Simulation summary

## AlV₃N₂ (P6₃/mmc)
SevenNet-l3i5 (machine-learned potential) results
softest optical mode frequency at q = 0 (negative if unstable): -127.7 cm^-1

## CrTl₂F₆ (P3̄m1)
CHGNet 0.3.0 (machine-learned potential) results
softest optical mode frequency at q = 0 (negative if unstable): 23.30 cm^-1

## InZnPt₂Mg₂ (P4̄m2)
MACE-MPA-0 (machine-learned potential) results
softest optical mode frequency at q = 0 (negative if unstable): 61.22 cm^-1

## In₃Pt₄Y₂ (P3̄m1)
SevenNet-l3i5 (machine-learned potential) results
remark: doubtful: it relaxed to a cell whose proportions differ from the given one's by over 8%
softest optical mode frequency at q = 0 (negative if unstable): -40.10 cm^-1

## Cd₆BeSe₇ (R3)
GGA-PBEsol results
softest optical mode frequency at q = 0 (negative if unstable): 43.82 cm^-1

## Cs4TaV3N8 (P-4m2)
MACE-MPA-0 (machine-learned potential) results
softest optical mode frequency at q = 0 (negative if unstable): 33.63 cm^-1

## BaGeV2O8 (P-3m1)
CHGNet 0.3.0 (machine-learned potential) results
softest optical mode frequency at q = 0 (negative if unstable): -59.77 cm^-1

## MgPbSe2 (I-42d)
DFT-LDA results
softest optical mode frequency at q = 0 (negative if unstable): 28.18 cm^-1

## C₆H₄ClNO₂ (P1), at 2 gigapascals
rVV10 results
softest optical mode frequency at q = 0 (negative if unstable): 80.32 cm^-1

## ordered Hf₀.₇₅Zr₀.₂₅Cu (P4/mmm)
MACE-MPA-0 (machine-learned potential) results
softest optical mode frequency at q = 0 (negative if unstable): 51.00 cm^-1

## Ru7Ni (Fm-3m)
r²SCAN results
softest optical mode frequency at q = 0 (negative if unstable): 85.94 cm^-1

## Be3PbS4 (P-43m)
GGA-PBEsol results
softest optical mode frequency at q = 0 (negative if unstable): 89.68 cm^-1
average high-frequency dielectric constant: 7.779
direction-averaged n(0): 2.789
birefringence (ne − no): 0.000

## ZrHfGeSe₆ (P3m1)
PET-OMat-S (machine-learned potential) results
softest optical mode frequency at q = 0 (negative if unstable): -34.53 cm^-1

## Ta₇Zr (P4/mmm)
MACE-MPA-0 (machine-learned potential) results
softest optical mode frequency at q = 0 (negative if unstable): 54.47 cm^-1

## Al₂CdB₆ (P6/mmm)
DFT-LDA results
softest optical mode frequency at q = 0 (negative if unstable): 167.3 cm^-1

## ordered Ge₀.₁₂₅Si₀.₈₇₅ (I4̄2m)
CHGNet 0.3.0 (machine-learned potential) results
softest optical mode frequency at q = 0 (negative if unstable): 144.2 cm^-1